Simulation summary

According to DFT-PBEsol, Hf2Zr3N4 (space group P-3m1) (+1.5% biaxial strain in the (0001) plane) has an energy difference ΔE with respect to the unstrained lattice of 7.145 meV/atom and a mean in-plane normal stress in the tension-positive convention of 5.908 GPa.
At the DFT-PBEsol level, calcite-type InBO3 (space group R-3c) (-1% uniaxial strain along [1-100]) shows an energy difference ΔE with respect to the unstrained lattice of 0.788 meV/atom and a σ (uniaxial, tension positive) of -2.218 GPa.